Calculated properties

[r²SCAN+rVV10] RbRuH2Cl8 (P-1): energy above the convex hull = 11 meV atom⁻¹, cohesive energy = 2.87 eV/atom, theoretical density = 2.84 g/cm3
[r²SCAN+rVV10] RbBeCl3 (C2/m): conduction-band effective mass 3° off the bc-plane normal = 0.41 m_e, b-axis electron effective mass = 0.42 m_e, me* (3° from [001]) = 0.43 m_e
[r2SCAN] IrSnGe (F-43m): distance between the nearest iridium and germanium atoms = 2.67 angstrom, distance between the nearest iridium and tin atoms = 2.67 angstrom
[r2SCAN] EuAlTaO5 (C2/c): me* (9° from [001]) = 0.53 m_e, conduction-band effective mass 9° off the bc-plane normal = 2.9 m_e, b-axis electron effective mass = 3.5 m_e
[r²SCAN+rVV10] Ba2SI2 (R-3m): in-plane (ab) electron effective mass = 0.59 m_e
[r2SCAN] CaLa4Y3S8 (R-3m): computed band gap = 0.00 eV
[r2SCAN] Mg5Cu4 (C2/m): worst-axis resistivity scaling figure of merit ρ0 × λ = 13.0 ×10⁻¹⁶ Ω m²
[HSE06] Mn9S8 (Fm-3m): computed band gap = 0.00 eV
[r2SCAN] Zr2FeCo (P4/mmm): worst-axis resistivity scaling figure of merit ρ0 × λ = 13.1 ×10⁻¹⁶ Ω m², spin polarization of the current = 47 %
[r2SCAN] YPd2GaSi (P4/nmm): colour parameter L* = 79, color coordinate a* = -1, CIELAB b* = 13, CIELAB chroma C* = 14
[r²SCAN+rVV10] calcium superoxide (Ca(O2)2) (P2/m): conduction-band effective mass 8° off the bc-plane normal = 14 m_e, me* (8° from [001]) = 21 m_e
[r2SCAN] Ca2ZrPt3Si4 (P-4m2): plasma frequency ωp = 3.70 eV, rms electron group velocity at EF = 5.37 ×10⁵ m/s, resistivity–mean free path product (ρλ) = 19.8 ×10⁻¹⁶ Ω m², minimum unscreened plasma frequency = 1.85 eV, largest principal value of ωp = 4.33 eV, ρλ product along the best axis = 14.7 ×10⁻¹⁶ Ω m²
[r2SCAN] Eu3Rh4Al12 (P63/mmc): Eu 5d PDOS at EF (states/eV/Eu atom) = 0.49, Eu 4f PDOS at EF (states/eV/Eu atom) = 1.49, Rh 4d PDOS at EF (states/eV/Rh atom) = 0.27, Al 3p PDOS at EF (states/eV/Al atom) = 0.20
[r2SCAN] HfRhAu2 (P4/nmm): absorptive part of the interband relative permittivity at 0.5 eV = 46, absorptive part of the interband relative permittivity at 0.75 eV = 31, absorptive part of the interband relative permittivity at 1 eV = 18, absorptive part of the interband relative permittivity at 1.25 eV = 16, absorptive part of the interband relative permittivity at 1.5 eV = 20, absorptive part of the interband relative permittivity at 2 eV = 15
[r2SCAN] PbAl2O5 (Cmcm): c-axis electron effective mass = 0.28 m_e, electron effective mass along a = 0.50 m_e, b-axis electron effective mass = 0.53 m_e
[r2SCAN] CaLu2O4 (Pnma): C44 = 78.1 GPa, C55 = 66.0 GPa, C66 = 58.8 GPa
[r2SCAN] Ni2PtZn4 (I4/mmm): distance between the nearest nickel and zinc atoms = 2.52 angstrom, distance between the nearest platinum and zinc atoms = 2.52 angstrom
[r²SCAN+rVV10] Fr2KGdCl6 (Fm-3m), Mössbauer hyperfine parameters of 155Gd: isomer shift δ at the Gd site referred to a source embedded in SmPd3 = 0.50 mm/s, eQV_zz(Gd) = 0.00 mm/s
[r2SCAN] CaAgSi2 (Cmcm): reflectance dip wavelength = 490 nm, minimum reflectance of the dip = 40 %
[r²SCAN+rVV10] Tm(OH)2Br (P21/m): hole effective mass at 5 degrees from the crystallographic a direction = 0.88 m_e, hole effective mass along [010] = 3.0 m_e, mh at 5° to the (001) plane normal = 6.4 m_e
[r2SCAN] Y3CuGa3Si2 (P-62m): Y 4d PDOS at EF (states/eV/Y atom) = 0.52, Cu 3d PDOS at EF (states/eV/Cu atom) = 0.14, Ga 4s PDOS at EF (states/eV/Ga atom) = 0.067, Ga 4p PDOS at EF (states/eV/Ga atom) = 0.19, Si 3p PDOS at EF (states/eV/Si atom) = 0.24
[r²SCAN+rVV10] Cs4PmAc3S8 (R-3m): in-plane (ab) electron effective mass = 0.58 m_e, c-axis electron effective mass = 0.65 m_e
[r2SCAN] C6H5N5 (Cc): non-SOC r2SCAN band gap = 3.39 eV
[r2SCAN] CaZn2AlSi (I-4m2): absorptive part of the interband relative permittivity at 0.5 eV = 31, absorptive part of the interband relative permittivity at 0.75 eV = 17, absorptive part of the interband relative permittivity at 1 eV = 19, absorptive part of the interband relative permittivity at 1.25 eV = 16, absorptive part of the interband relative permittivity at 1.5 eV = 13, absorptive part of the interband relative permittivity at 2 eV = 24
[r2SCAN] CsNa4Cu3F12 (Im-3): E_f = -2.39 eV/atom
[r2SCAN] Y2ReB6 (Pbam): density of states at the Fermi level = 0.19 per eV per atom
[r2SCAN] K2Ag(CO3)2 (C2/m): C11 = 26.5 GPa, C12 = 20.2 GPa, C13 = 18.2 GPa, C22 = 130 GPa, C23 = 32.2 GPa, C33 = 59.4 GPa
[r²SCAN+U] VW3(PO4)6 (P1): C45 = 2.8 GPa, C46 = 5.1 GPa, C56 = 9.0 GPa
[r²SCAN+U] Mn2VSbO6 (P21/c): antiferromagnetic transition temperature = 37 K, mean-field critical temperature = 61 K, Curie–Weiss temperature = -99 K, bandwidth of the spin-wave dispersion = 17 meV, maximum spin-wave velocity = 2.4 km/s, slowest magnon speed = 1.1 km/s
[r²SCAN+rVV10] C10H22O4 (P21/c): E_f = -0.38 eV/atom
[r²SCAN+rVV10 shifted to the HSE06 gap] KNaCeSe3 (P21/m): RI at 589 nm (vibration direction 40° from a) = 2.80, refractive index nb at 589 nm = 3.18, n(589 nm) at 42° from c = 3.63
[r2SCAN] Sc3TiTa3N8 (R-3m): E_f = -1.73 eV/atom